First-principles data

PBEsol on HSE06 geometries run on zinc-blende SiGe (F-43m), interstitial Cu, an ordered alloy, charge 0, spin 1/2, about Td symmetry, nucleus: Ge with 4 Si at 2.40 Å, 4.81 Å from the atom with the most spin, mean of 4 alike (remark: probably depends on the cell's size; the isotropic part lacks core polarization) finished: isotropic hyperfine coupling A_iso of the ⁷³Ge nucleus = -8.19 MHz, ⁷³Ge anisotropic hf coupling A_aniso (A∥ = A_iso + 2A_aniso) = -0.06 MHz